Simulation summary

At the r²SCAN + SOC level, MnSe5Zn4 (No. 82) shows an orbital magnetic moment of manganese with spins along c of 0.011 μB and a Mn orbital moment for magnetization along the a axis of 0.012 μB.
According to r²SCAN+U+rVV10, Cl8Ti2Tl (No. 2) has a Ti-projected spin moment magnitude from a calculation with spin-orbit coupling of 0.43 μB and a total spin magnetization with SOC of 1.00 μB per formula unit.
At the r²SCAN with HSE06 band edges level, fluorine incorporated on the oxygen sublattice in tetragonal Ba2O6TaY (8h site at (0.24, 0.29, 0)) (remark: further charges may be stable) shows a lattice relaxation energy for hole capture by the 0 charge state of 0.67 eV, an avg. phonon energy (h⁺ capture at q = 0) of 84 meV, a lower bound on the HR factor for hole capture at charge 0 of 8.0, a classical barrier ΔE_b for non-radiative hole capture in the 0 charge state of 6.63 eV and a photoluminescence peak energy for radiative recombination of a valence-band hole with the defect in charge state 0 of 4.21 eV.
According to r²SCAN + SOC, Au3FeSc4 (No. 123) has an orbital magnetic moment of iron with spins along c of 0.063 μB and a Fe orbital moment for magnetization along the a axis of 0.065 μB.
At the r²SCAN level, scheelite-type KO4Tc (No. 88) (at 300 kelvin) shows a lattice thermal conductivity (κ_l) along [100] of 1.1 W/mK and a b-direction phonon thermal conductivity k_ph of 1.1 W/mK.
According to r²SCAN+rVV10 and r²SCAN, ZrS3 (Cmcm) has a polaron-renormalized hole effective mass of 2.4 m_0.
At the r²SCAN level, PbPt2Yb2 (No. 127) shows a V_zz at the Pt nucleus of 21.3 ×10²¹ V/m² and a η of the EFG at Pt of 0.17.
According to r²SCAN, BaIrRhSi2 (No. 119) has a V_zz at the Ir nucleus of 11.4 ×10²¹ V/m², a η of the EFG at Ir of 0.00, a magnitude of the Ir quadrupole coupling constant of 224 MHz and a highest-frequency Ir NQR line of 112 MHz.